Calculated properties

Compound, Symmetry, System, Method, Result
scandium antimonide, #194, -, DFT (PBEsol), density of states N(E) averaged over approximately EF ± 0.2 eV 0.124 states/eV per atom
AlCa4As, #123, -, r2SCAN meta-GGA, density of states N(E) averaged over approximately EF ± 0.2 eV 0.389 states/eV per atom
Au2SnSb, R-3m, +1.5% biaxial strain in the (11-20) plane, optB88-vdW, "density of states N(E) averaged over approximately EF ± 0.2 eV 0.499 states/eV per atom; Fermi velocity averaged over the Fermi surface 9.405 10⁵ m/s; total energy per atom referenced to zero strain 2.655 meV atom⁻¹; average in-plane normal stress (+ tensile, − compressive) 1.062 GPa"
CoZnTi4N2, #38, -, BEEF-vdW, density of states N(E) averaged over approximately EF ± 0.2 eV 0.609 states/eV per atom
Y3AuAg2, P-3m1, -, DFT (PBEsol), density of states N(E) averaged over approximately EF ± 0.2 eV 0.662 states/eV per atom; VRH shear modulus G 32.40 GPa; aggregate Young's modulus Y (VRH) 86.01 GPa; second-order elastic constant C11 130.2 GPa; second-order elastic constant C12 62.98 GPa; second-order elastic constant C13 57.20 GPa
Al3Ag2Sr, #191, -, LAK, density of states N(E) averaged over approximately EF ± 0.2 eV 0.286 states/eV per atom
tin selenide, #156, -, rMS-RPBEl, density of states N(E) averaged over approximately EF ± 0.2 eV 0.051 states/eV per atom
AuPtRhSc, #47, -, SCAN+rVV10, density of states N(E) averaged over approximately EF ± 0.2 eV 0.732 states/eV per atom; Fermi velocity averaged over the Fermi surface 3.460 10⁵ m/s
Mo3V, #225, in the VCr3 lattice, r2SCAN meta-GGA, density of states N(E) averaged over approximately EF ± 0.2 eV 0.460 states/eV per atom; Fermi velocity averaged over the Fermi surface 7.945 10⁵ m/s
LaPdSi, I41md, +2.25% uniaxial strain along [110], r2SCAN meta-GGA, density of states N(E) averaged over approximately EF ± 0.2 eV 0.590 states/eV per atom; total energy per atom referenced to zero strain 2.920 meV atom⁻¹; axial stress under uniaxial loading (tensile positive) 1.885 GPa
Pb2GeSn, Pmm2, -, SOGGA11, density of states N(E) averaged over approximately EF ± 0.2 eV 0.286 states/eV per atom
Rh3Ga, #139, -, r²SCAN+rVV10, density of states N(E) averaged over approximately EF ± 0.2 eV 0.710 states/eV per atom; Fermi velocity averaged over the Fermi surface 2.415 10⁵ m/s